Calculated properties

[HSE] InGaSe₂, Cd_In center in a sheet, Cd doping level: 25%: calculated widest gap near the Fermi level = 1.370 eV, calculated gap between filled and empty levels = 0.498 eV, net spin moment of the cell = 1 μB, largest spin moment on one atom = 0.138 μB
[GGA-PBE] Mg2SnSiN4 (Pm): density = 4.132 g/cm³, mean distance to the nearest neighbour = 1.888 Å, mean distance from Si to its nearest neighbour = 1.665 Å, mean distance from Sn to its nearest neighbour = 1.996 Å
[GGA-PBEsol] HfMoCN (P3m1), Sn substituting for Mo, 25% Sn: density of states within about 0.4 eV of the Fermi level = 0.407 states/eV per atom
[PET-OMat-S (machine-learned potential)] Sc₂Ge₂Se₃S₂ (P3̄m1, #164) (remark: doubtful: it includes the strain energy of another functional's geometry): energy of mixing from Sc2Ge2Se5 and Sc2Ge2S5 in the P-3m1 structure = 19.95 meV/atom
[PET-OMat-S (machine-learned potential)] Ga₅PAs₄ (112̄0) surface (R3m, #160), 6.0 Å thick layer: surface energy = 0.61 J/m²
[PET-OMAD-S (machine-learned potential)] MoSeS (C2/m, #12), Te_S center (site 2 of 2), 1-in-8 replacement (remark: doubtful: it includes the strain energy of another functional's geometry): substitution energy = 1.24 eV
[MACE-MPA-0 (machine-learned potential)] HfTiGeSiO₈ (Pm, #6): volume = 10.2 Å³ per atom
[GGA-PBE] HfC (I4/mmm, #139), biaxially strained by +0.5% in the (001) plane: density of states within about 0.4 eV of the Fermi level = 0.147 states/eV per atom
[MS2] SiSSe (P1, #1), P_Se center (site 1 of 4), P doping level: 25%: calculated widest gap near the Fermi level = 1.296 eV, calculated gap between filled and empty levels = 0.906 eV
[r²SCAN] Co₄SiGe₃ (010) surface (Cm, #8), 5.5 Å thick layer (remark: doubtful: it includes the strain energy of another functional's geometry): surface energy = 1.85 J/m²
[GGA-PBE] β-Si3N4 (P63/m), neutral Li interstitial, 28-atom cell, Si-rich: defect formation energy = 2.22 eV
[PET-MAD-S 1.6 (machine-learned potential)] SiGe (Ama2, #40): volume = 21.4 Å³ per atom
[HSE06@PBE] Ge₂SeTe (P2₁/m, #11), nanosheet, 2-layer: calculated band gap = 1.19 eV
[PBE+D3(BJ)] WMoTe₄ (Cm, #8), nanosheet, 3-layer (remark: doubtful): ionization potential = 4.68 eV
[PET-MAD-S 1.6 (machine-learned potential)] Pb₂SnSe₃ (112̄0) surface (P3̄m1, #164), 6.4 Å thick layer: surface energy = 0.56 J/m²
[GGA-PBEsol] MgGeN₂ (112̄0) surface (P3m1, #156), 8.0 Å thick layer: ionization potential = 4.95 eV
[PET-OMat-S (machine-learned potential)] Na₆AsPSe₈ (P4̄, #81), neutral v_Na center (site 1 of 4), 32 atoms per supercell, pure elements as reference: defect formation energy = 2.37 eV
[PW91] HfVO₄ (Pmc2₁, #26): density of states within about 0.4 eV of the Fermi level = 0.212 states/eV per atom, spin polarisation near the Fermi level = 79.17 %, largest spin moment on one atom = 0.986 μB
[PBEsol+D3(BJ)] AgBiPI (R3m), (11-20) surface, 8.1 Å film (remark: doubtful: it includes the strain energy of another functional's geometry): surface energy = 0.68 J/m²
[DFT-LDA] MgCuAg (Imma, #74): density = 6.905 g/cm³, mean distance to the nearest neighbour = 2.631 Å, lattice constant a = 4.890 Å, lattice constant b = 5.397 Å, lattice constant c = 7.134 Å, mean distance from Cu to its 6 nearest neighbours = 2.514 Å
[HSE] Mg₂Hg₂TeSe₃ (R3m, #160): calculated widest gap near the Fermi level = 0.815 eV, calculated gap between filled and empty levels = 0.815 eV
[GGA-PBEsol] YPtGa (P-62m), (10-10) surface, 6.3 Å film: density of states within about 0.2 eV of the Fermi level = 0.796 states/eV per atom
[GGA-PBEsol] CoPtPdNi (110) surface (P4mm, #99), 5.6 Å thick layer: work function = 5.16 eV
[MS2] CdSe, (110) film, about 13 Å thick, with Te for the outermost Se: calculated band gap = 1.10 eV